RPBE//r²SCAN+rVV10 run on Mo(110) (clean surface), inhibitor layer of CF3COOH (bound by CF3COOH → C2OF3* + O* + ½ H2), 1.54 nm² periodic slab model (remark: r2SCAN+rVV10 missed its lab check on layers' densities and losses; the first product reacted further) finished: reaction energy per newly adsorbed molecule as the surface density rises from 0 to 0.7 molecules/nm² = -2.74 eV, reaction energy per newly adsorbed molecule as the surface density rises from 0.7 to 1.3 molecules/nm² = -2.75 eV, reaction energy per newly adsorbed molecule as the surface density rises from 1.3 to 2 molecules/nm² = -2.37 eV, reaction energy per newly adsorbed molecule as the surface density rises from 2 to 2.6 molecules/nm² = -1.75 eV, reaction energy per newly adsorbed molecule as the surface density rises from 2.6 to 3.3 molecules/nm² = -1.75 eV, reaction energy per newly adsorbed molecule as the surface density rises from 3.3 to 3.9 molecules/nm² = -0.66 eV
rev-vdW-DF2 run on bare Cu2O(111), ordered monolayer of the thiol C10H5F17S (R-SH → RS* + H*, R = 1H,1H,2H,2H-perfluorodecyl, H* on a surface anion) (remark: not checked against measurements; a non-stoichiometric surface may be more stable; a small difference, which magnifies errors; at one density or more, includes a rearrangement of the surface) finished: reaction energy per additional molecule as coverage goes from 1.61 to 2.15 nm⁻² (negative if favourable) = -2.9 eV, reaction energy per additional molecule as coverage goes from 2.15 to 3.23 nm⁻² (negative if favourable) = -1.9 eV
optB88-vdW//r²SCAN+rVV10 run on Ru(0001) (clean surface), inhibitor layer of dichlorodimethylsilane (bound by SiMe2Cl2 → SiC2H5Cl2* + ½ H2), 1.57 nm² periodic slab model (remark: r2SCAN+rVV10 missed its lab check on layers' densities and losses) finished: reaction energy per newly adsorbed molecule as the surface density rises from 0 to 0.6 molecules/nm² = -0.61 eV
RPBE//r²SCAN+rVV10 run on bare TiN(100) surface, inhibitor layer of acetylacetone (enol) (bound by Hacac → C5H7O2* + ½ H2), 1.78 nm² periodic slab model (remark: r2SCAN+rVV10 missed its lab check on layers' densities and losses; its electronic state is in doubt) finished: reaction energy per newly adsorbed molecule as the surface density rises from 0 to 0.6 molecules/nm² = -0.86 eV, reaction energy per newly adsorbed molecule as the surface density rises from 0.6 to 1.1 molecules/nm² = -0.82 eV, reaction energy per newly adsorbed molecule as the surface density rises from 1.1 to 1.7 molecules/nm² = -0.81 eV, reaction energy per newly adsorbed molecule as the surface density rises from 1.7 to 2.2 molecules/nm² = -0.81 eV, reaction energy per newly adsorbed molecule as the surface density rises from 2.2 to 2.8 molecules/nm² = -0.23 eV, reaction energy per newly adsorbed molecule as the surface density rises from 2.8 to 3.4 molecules/nm² = 0.89 eV
BEEF-vdW on rev-vdW-DF2 geometries run on hydroxylated α-quartz SiO2(0001) (9.7 geminal silanols/nm²), ordered monolayer of the silanetriol C4H12O3Si (O-H* + R-Si(OH)3 → O-Si(OH)2R* + H2O, R = butyl) (remark: not checked against measurements; the silanes aren't cross-linked; a small difference, which magnifies errors; at one density or more, includes a rearrangement of the surface) finished: reaction energy per additional molecule as coverage goes from 3.25 to 4.87 nm⁻² (negative if favourable) = -0.4 eV
rev-vdW-DF2 run on bare monoclinic WO3(001) substrate, ordered monolayer of the phosphonic acid C6H7O3P (R-PO(OH)2 → RPO3H* + H*, R = phenyl, H* on a surface anion) (remark: not checked against measurements; a small difference, which magnifies errors; at one density or more, protons moved, so the layer isn't quite the equation's product) finished: reaction energy per additional molecule as coverage goes from 1.84 to 3.69 nm⁻² (negative if favourable) = -2.2 eV
optB88-vdW on rev-vdW-DF2 geometries run on bare Cu(111), ordered monolayer of the thiol C6H5F9S (R-SH → RS* + ½ H2, R = 1H,1H,2H,2H-perfluorohexyl) (remark: not checked against measurements; without the metal adatoms that real thiolates bind; a small difference, which magnifies errors) finished: reaction energy per additional molecule as coverage goes from 2.60 to 3.04 nm⁻² (negative if favourable) = -3.0 eV, reaction energy per additional molecule as coverage goes from 3.04 to 3.64 nm⁻² (negative if favourable) = -1.6 eV
optB88-vdW on rev-vdW-DF2 geometries run on bare monoclinic HfO2(001) substrate, ordered monolayer of the amine C4H11N (R-NH2 → RNH2*, R = butyl) (remark: not checked against measurements; a small difference, which magnifies errors; at one density or more, includes a rearrangement of the surface) finished: reaction energy per additional molecule as coverage goes from 2.53 to 3.79 nm⁻² (negative if favourable) = -1.6 eV
rev-vdW-DF2 run on adsorbate-free W(110) surface, ordered monolayer of the amine C6H7N (R-NH2 → RNH2*, R = phenyl) (remark: not checked against measurements; a small difference, which magnifies errors) finished: reaction energy per additional molecule as coverage goes from 3.54 to 4.04 nm⁻² (negative if favourable) = -1.7 eV, reaction energy per additional molecule as coverage goes from 4.04 to 4.72 nm⁻² (negative if favourable) = 0.7 eV
RPBE//r²SCAN+rVV10 run on bare Co(0001), inhibitor layer of butanal (bound by butanal → C4H7O* + ½ H2), 1.47 nm² cell (remark: r2SCAN+rVV10 missed its lab check on layers' densities and losses) finished: reaction energy per newly adsorbed molecule as the surface density rises from 0 to 0.7 molecules/nm² = 0.22 eV, reaction energy per newly adsorbed molecule as the surface density rises from 0.7 to 1.4 molecules/nm² = 0.40 eV, reaction energy per newly adsorbed molecule as the surface density rises from 1.4 to 2 molecules/nm² = 0.27 eV, reaction energy per newly adsorbed molecule as the surface density rises from 2 to 2.7 molecules/nm² = 0.50 eV, reaction energy per newly adsorbed molecule as the surface density rises from 2.7 to 3.4 molecules/nm² = 0.43 eV, reaction energy per newly adsorbed molecule as the surface density rises from 3.4 to 4.1 molecules/nm² = 0.49 eV
BEEF-vdW on rev-vdW-DF2 geometries run on pristine anatase TiO2(101), ordered monolayer of the thiol C8H18S (R-SH → RS* + H*, R = octyl, H* on a surface anion) (remark: not checked against measurements; a small difference, which magnifies errors; at one density or more, protons moved, so the layer isn't quite the equation's product) finished: reaction energy per additional molecule as coverage goes from 2.58 to 3.45 nm⁻² (negative if favourable) = -0.8 eV, reaction energy per additional molecule as coverage goes from 3.45 to 5.17 nm⁻² (negative if favourable) = -0.2 eV
BEEF-vdW on rev-vdW-DF2 geometries run on bare α-Al2O3(0001), ordered monolayer of the carboxylic acid C13H23F3O2 (R-COOH → RCOO* + H*, R = 12,12,12-trifluorododecyl, H* on a surface anion) (remark: not checked against measurements; a small difference, which magnifies errors) finished: reaction energy per additional molecule as coverage goes from 2.56 to 3.41 nm⁻² (negative if favourable) = -3.4 eV